Computed values

LDA on r2SCAN+rVV10 geometries gives an (010)-oriented 180° domain boundary in polar orthorhombic ZrO2, space group Pca2_1 (with the tetragonal pattern kept and the polar layers in register, strained across the polar axis by +3% along a and 0% along b) (remark: not checked against measurements; may be far too low, as this method favours a form midway through the step) an Em of the whole wall for one step, with O retained in its cation tetrahedron of 32.1 mJ/m².